DFT results

At the r2SCAN meta-GGA level, NiScON [No. 123] shows an effective mass of electrons in the (001) plane of 1.2 m_0 and an electron m* (∥ c) of 0.95 m_0.
According to r2SCAN+rVV10, RbAg₂Cl₃ [No. 71] has an electron m* (∥ c) of 0.35 m_0, an effective mass of electrons along the crystallographic b axis of 0.36 m_0 and an electron effective mass m_e* along the a direction of 0.43 m_0.
According to r2SCAN meta-GGA, TiO(SO₄)·H₂O [No. 19] has an electron effective mass m_e* along the a direction of 0.93 m_0, an electron m* (∥ c) of 29 m_0 and an effective mass of electrons along the crystallographic b axis of 32 m_0.
At the r2SCAN+rVV10 level, γ-(NH₄)₂SiF₆ shows an effective mass of electrons in the (001) plane of 0.56 m_0 and an electron m* (∥ c) of 0.53 m_0.
According to r2SCAN+rVV10, RbK₃In₂Cl₆ [No. 12] has an effective mass of electrons along the crystallographic b axis of 0.56 m_0, a conduction-band effective mass at 21° from [101] of 0.98 m_0 and a conduction-band effective mass at 21° from [101̄] of 1.8 m_0.
According to r2SCAN meta-GGA, Nb9O21(AsO4) [C2] has an effective mass of electrons along the crystallographic b axis of 2.4 m_0 and a m_e* perpendicular to that axis of 1.1 m_0.
According to r2SCAN+rVV10, Na₂MgPuCl₈ [No. 10] has a conduction-band effective mass along the [101] axis of 3.5 m_0.
According to r2SCAN+U+rVV10, V₂O₃F₃ [No. 8] has an electron effective mass at 19° from the a axis of 0.88 m_0 and a m_e* at 19° from the ab-plane normal of 2.1 m_0.